crystal  system  method  remark  result
HF attack on Si(OH)₃-CH₂SiH₃ (a cluster representing SiC or SiCO) in water leading to Si–C cleavage  no further explicit waters, etchant at 1 mol/L, associative path  LC-ωPBE-D3(BJ)/SMD//B3LYP-D4  this method missed its lab check  Gibbs energy barrier at 25 °C (largest rise from the reactants or any minimum reached first) 157.7 kJ/mol; log10 of the Eyring rate per bond in s⁻¹ (25 °C, 1 mol/L of etchant) -14.8
aqueous Ge-H bond hydrolysis in Ge(GeH₃)₂(OH)-H (a Ge model cluster)  direct reaction in pure water with 3 more waters included explicitly, no intermediate adduct  LC-ωPBE-D3(BJ)/SMD//B3LYP-D4  this method missed its lab check; ωB97M-V's barriers for Ge and SiGe are far above those from measured etch rates  Gibbs energy barrier at 25 °C (largest rise from the reactants or any minimum reached first) 160.7 kJ/mol; log10 of the Eyring rate per bond in s⁻¹ (25 °C, in pure water) -15.4
the aqueous cleavage of the Si-F bond of Si(OSiH3)2(OH)-F (a cluster model of fluorinated SiO2) by water (helped by HF)  3 further explicit waters, etchant at 1 mol/L, an alternative to the lowest path found, associative path  ωB97M-V/C-PCM//B3LYP-D4  this method missed its lab check  Gibbs energy barrier at 25 °C (largest rise from the reactants or any minimum reached first) 92.2 kJ/mol
oxidation of the Ge–Ge bond in the germanium cluster model GeH(GeH₃)(OH)–GeH₃ by peracetic acid in aqueous solution  1 M etchant, +3 explicit H2O, multi-step oxidation  r2SCAN-D4/SMD//B3LYP-D4  this method missed its lab check; ωB97M-V's barriers for Ge and SiGe are far above those from measured etch rates  Gibbs energy barrier at 25 °C (largest rise from the reactants or any minimum reached first) 66.7 kJ/mol; log10 of the Eyring rate per bond in s⁻¹ (25 °C, 1 mol/L of etchant) 1.1
aqueous cleavage of the Si-O bond of Si(C(CH3)3)(OH)2-OSiH3 (a cluster model of a low-k film or a silane's monolayer) by OH⁻  1 M etchant, 3 more waters treated explicitly, associative channel  r2SCAN-D4/SMD//B3LYP-D4  this method missed its lab check  Gibbs energy barrier at 25 °C (largest rise from the reactants or any minimum reached first) 76.0 kJ/mol; log10 of the Eyring rate per bond in s⁻¹ (25 °C, 1 mol/L of etchant) -0.5
Si–N scission of a water-solvated silicon nitride cluster (Si(OH)₃-NH₂) by HF in combination with the H₃O⁺ cation  with 3 extra water molecules treated explicitly, 1 mol L⁻¹ preassembled etchant, via an associative pathway  ωB97M-V/SMD//B3LYP-D4  this method missed its lab check; ωB97M-V's Si-N barriers are far below those from measured etch rates  Gibbs energy barrier at 25 °C (largest rise from the reactants or any minimum reached first) 24.6 kJ/mol; log10 of the Eyring rate per bond in s⁻¹ (25 °C, 1 mol/L of preassociated etchant) 8.5
H₃PO₄-assisted hydrolysis of the B-O bond in BF₂-OSi(OH)₃ (a borosilicate glass cluster model) in aqueous solution  1 M etchant, 3 more waters treated explicitly, associative channel  ωB97M-V/C-PCM//B3LYP-D4  this method missed its lab check  Gibbs energy barrier at 25 °C (largest rise from the reactants or any minimum reached first, even off the path) 33.6 kJ/mol; log10 of the Eyring rate per bond in s⁻¹ (25 °C, 1 mol/L of etchant) 6.9
aqueous cleavage of the Ge-Si bond of Ge(OSiH3)(SiH3)2-SiH3 (a cluster model of SiGe under its native oxide) by HF  3 additional explicit water molecules, 1 M etchant, direct pathway without adduct formation  ωB97M-V/C-PCM//B3LYP-D4  this method missed its lab check; ωB97M-V's barriers for Ge and SiGe are far above those from measured etch rates  Gibbs energy barrier at 25 °C (largest rise from the reactants or any minimum reached first) 164.9 kJ/mol; log10 of the Eyring rate per bond in s⁻¹ (25 °C, 1 mol/L of etchant) -16.1